DFT results

MACE-MPA-0 (machine-learned potential) gives Fe2AlB2 MAB phase a formation enthalpy of -0.43 eV per atom.